{"compound": "cubic zinc-blende GaN with 41.7% of the cations substituted by Sc", "system": "stress-free, one quasi-random Ga28Sc20N48 cell", "method": "r2SCAN", "lattice constant a [Å]": 4.656}
{"compound": "two-atom system of uncharged Ca and Re in free space", "system": "lowest electronic state found", "method": "scalar-relativistic r2SCAN", "energy of the next electron configuration found above the lowest (2.2 Å apart) [eV]": 0.58, "energy of the next electron configuration found above the lowest (2.4 Å apart) [eV]": 0.41}
{"compound": "reaction between adsorbed NH2 and one oxygen adatom yielding surface-bound NH and OH on the Si-terminated (011) face of IrSi (axes chosen so that b < a < c)", "method": "r2SCAN+rVV10//rev-vdW-DF2", "remark": "not checked against measurements", "reaction energy (each species adsorbed separately) [eV]": -0.08}
{"compound": "amorphous InGaZnO_x (In/Ga/Zn molar ratio 5/1/3)", "system": "O atom (neighbours Ga at 1.89 Å (which has 4 O), Zn at 2.02 Å (4 O), In at 2.24 Å (6 O), In at 2.35 Å (5 O); 3.54 Å from the defect) at an O vacancy holding one H (charge +1; as H on metal; the missing O was bonded to 3 In and 1 Zn; nearest metals Zn at 1.6 Å, In at 2.1 Å, In at 2.6 Å, Zn at 3.0 Å and In at 3.0 Å)", "method": "LAK on r2SCAN geometries", "remark": "such values missed their lab check; a learned potential made the glass; the sign means little, as η is near 1", "quadrupole coupling C_Q of ¹⁷O [MHz]": 1.24, "field-gradient asymmetry η": 0.61}
{"compound": "V_O near the a-Al2O3/a-InGaZn4O7 interface", "system": "5.2 Å into the amorphous Al2O3 from interface 1, total charge 0, reaction: the O vacancy + H2 → 2 H on its cations", "method": "HISS", "remark": "one path at one site in one model; may include a change elsewhere in the stack; not checked against measurements", "energy of the final state relative to the neutral site alone and H2 in the gas [eV]": -1.22}
{"compound": "two-atom system of uncharged Ti and Pd in free space", "system": "lowest electronic state found, relative to the separate atoms", "method": "scalar-relativistic MP2", "remark": "not checked against measurements; less sure, as one determinant describes the pair poorly", "interaction energy (2 Å apart) [eV]": -1.660}
{"compound": "clean (110) facet of Mo", "system": "MoO2Br2 adsorbed on a full inhibitor layer of aniline (bound by aniline → C6H6N* + ½ H2; 2.6 per nm²), less one molecule per cell,, 1.54 nm² cell, gas at 10 Pa", "method": "transition-state theory on rev-vdW-DF2//r2SCAN+rVV10", "remark": "not checked against measurements; its electronic state is in doubt; with estimated vibrations", "log10 of the equilibrium fractional coverage by the intact molecule, ignoring reactions (400 °C)": 0.0}
{"compound": "amorphous Ga-Zn oxide (Ga:Zn = 5:1)", "system": "Ga atom (bonded to 4 O; 3.04 Å from the defect) at an O vacancy holding one H (charge +1; as H on metal; the missing O was bonded to 3 Ga; nearest metals Ga at 1.7 Å, Ga at 1.8 Å, Ga at 2.2 Å, Ga at 3.5 Å and Ga at 3.5 Å)", "method": "HSE06 on r2SCAN geometries", "remark": "such values missed their lab check; a learned potential made the glass", "quadrupole coupling C_Q of ⁷¹Ga [MHz]": 20.8}
{"compound": "two-atom system of uncharged S and Cd in free space", "system": "lowest electronic state found", "method": "scalar-relativistic r2SCAN", "highest occupied orbital energy (2 Å apart) [eV]": -5.70, "highest occupied orbital energy (2.2 Å apart) [eV]": -5.47}
{"compound": "gaseous MoH2Cl", "system": "name: chlorodihydridomolybdenum", "method": "ωB97X-D3(BJ)", "Hirshfeld charge on the Mo atom [e]": 0.50, "Hirshfeld charge on each H atom [e]": -0.14, "Hirshfeld charge on the Cl atom [e]": -0.23, "Hirshfeld spin population on the Mo atom": 2.85, "Hirshfeld spin population on each H atom": 0.01, "Hirshfeld spin population on the Cl atom": 0.12}
{"compound": "antipolar Pbca-ZrO2 with 9.38% of the host cations replaced by cerium", "system": "stress-free, one quasi-random Zr29Ce3O64 cell", "method": "r2SCAN+rVV10", "remark": "not checked against measurements", "energy relative to the polar Pca21 phase [meV per formula unit]": -8.1}
{"compound": "the aqueous equilibrium [In(C2H3O2)(H2O)5]²⁺ ⇌ [In(C2H3O2)(OH)(H2O)4]⁺ + H⁺", "system": "ligand, in any protonation state: acetate", "method": "PBE0-D3(BJ)/SMD//B3LYP-D4 with 12 explicit outer waters", "remark": "the same calculation in ωB97M-V/SMD missed its lab check; the method's mean absolute error on like measurements is 2.2 log units", "pKa at 25 °C": 0.4}
{"compound": "wurtzite-type AlN with boron on 16.7% of the cation sites, filling adjoining basal planes sequentially", "system": "stress-free, Al40B8N48 cell, lowest unconstrained path found for polarization reversal in 48 formula units", "method": "r2SCAN+rVV10", "volume per cation site (at the transition state) [Å³]": 20.14, "c/a ratio (at the transition state)": 1.576, "calculated band gap (at the transition state) [eV]": 3.95}
{"compound": "PtNbSi", "space_group": "Pnma", "system": "r2SCAN structure, axes b < a < c", "method": "HSE06", "mean Fermi velocity [×10⁵ m/s]": 4.02}
{"compound": "atomic Cl adsorbed on α-cristobalite SiO2(101) with 4.9 Si-H per nm²", "system": "coverage 0.61 per nm²", "method": "r2SCAN+rVV10", "remark": "at best metastable, as a reacted form is lower in r2SCAN+rVV10", "shortest bond from adsorbate Cl to surface H [Å]": 1.50}
{"compound": "m-hafnium oxide", "system": "P incorporated on the O sublattice (P_O), in its lowest form at each charge", "method": "DD-r2SCAN", "remark": "not checked against measurements", "lowest principal value of the elastic dipole (positive if it expands the crystal) (charge -1, Fermi level at the valence band top) [eV]": -3.1, "middle principal value of the elastic dipole (positive if it expands the crystal) (charge -1, Fermi level at the valence band top) [eV]": 12.0, "highest principal value of the elastic dipole (positive if it expands the crystal) (charge -1, Fermi level at the valence band top) [eV]": 26.6}
{"compound": "the aqueous cleavage of the Si-O bond of SiF3-OGe(OH)3 (a cluster model of SiGe's oxide) by H3PO4", "system": "3 further explicit waters, etchant at 1 mol/L, associative path", "method": "PBE0-D3(BJ)/SMD//B3LYP-D4", "remark": "this method missed its lab check", "Gibbs energy of the reactant complex relative to the separated reactants (25 °C) [kJ/mol]": 14.2, "Gibbs energy of the first intermediate relative to the separated reactants (adduct, 25 °C) [kJ/mol]": 7.1, "Gibbs energy of the second transition state relative to the separated reactants (Si-O forms, 25 °C) [kJ/mol]": 23.7, "Gibbs energy of the second intermediate relative to the separated reactants (adduct, 25 °C) [kJ/mol]": 16.1, "Gibbs energy of the third transition state relative to the separated reactants (H transfer, 25 °C) [kJ/mol]": 27.6, "Gibbs energy of the third intermediate relative to the separated reactants (adduct, 25 °C) [kJ/mol]": 25.4}
{"compound": "gas-phase reaction AlMe2Cl + H2O → AlMeCl(OH) + CH4", "method": "transition-state theory on r2SCAN-D4//PBE0-D3(BJ)", "remark": "not checked against measurements; the reactants first form a complex; the barrier from the reactants' complex may be much higher", "log10 of the rate per molecule in s⁻¹ under 100 Pa of the co-reactant (200 °C)": 5.5, "log10 of the rate per molecule in s⁻¹ under 100 Pa of the co-reactant (300 °C)": 5.0, "log10 of the rate per molecule in s⁻¹ under 100 Pa of the co-reactant (400 °C)": 4.6}
{"compound": "star-C4 adsorbed on Al/Rh-terminated RhAl(110)", "system": "star-C4: three bare carbon atoms around a fourth", "method": "optB88-vdW//rev-vdW-DF2", "remark": "the same calculation in rev-vdW-DF2 missed its lab check", "formation energy (against CH4(g) and H2(g)) [eV]": 9.95}
{"compound": "amorphous InGaZnO4 of low density (5.53 g/cm³)", "system": "In atom (bonded to 5 O at 2.01 to 2.35 Å), defect-free, quenched sample 2", "method": "LAK on r2SCAN geometries", "remark": "such values missed their lab check, which had only other elements; a learned potential made the glass", "quadrupole coupling C_Q of ¹¹⁵In [MHz]": -371}
{"compound": "reaction CoCl(CO)2(g) + e⁻ → Co(CO)2⁺(g) + Cl(g) + 2e⁻", "method": "CCSD(T)//ωB97X-D3(BJ)", "remark": "not checked against measurements", "thermochemical threshold energy at 0 K [eV]": 10.81}
{"compound": "uncovered (111) face of rhodium", "system": "O atom (bonded to 3 Rh of the surface; one of 2 alike) of the adsorbed product of the step O2 → O* + O* (O2 dissociates at its O-O bond), coverage 1.01 per nm²", "method": "r2SCAN+rVV10", "remark": "the product may have lower forms", "bond length O-Rh (to the surface) [Å]": 1.98, "height above the adsorbate-free surface's top heavy atom [Å]": 1.3}
{"compound": "nickel monosilicide", "space_group": "Pnma", "system": "randomly distributed C interstitials, 12.0 per 100 lattice sites, begun on the site that a learned potential chose", "method": "PBEsol", "remark": "the interstitials may not be on their most stable site; the lattice partly rebuilt itself on relaxing; a cell changed shape, which a film might not allow", "density of states at the Fermi level [states/(eV atom)]": 0.32}
{"compound": "dissociation of adsorbed CH2OH into adsorbed HCHO and H on Cu(111)", "method": "rev-vdW-DF2", "O-H distance in the transition state (breaking bond) [Å]": 1.44, "magnitude of the transition state's imaginary frequency (rigid slab) [cm-1]": 1304, "net Bader charge on the adsorbate in the transition state [e]": -0.34, "zero-point correction to the forward barrier [eV]": -0.22}